First-principles data

| crystal | space group | functional | √⟨u²⟩ per Cartesian component for Mg at 0 K [Å] | √⟨u²⟩ per Cartesian component for V at 0 K [Å] | √⟨u²⟩ per Cartesian component for O at 0 K [Å] |
|---|---|---|---|---|---|
| MgVO3 | Cmcm | r2SCAN+U | 0.050 | 0.038 | 0.061 |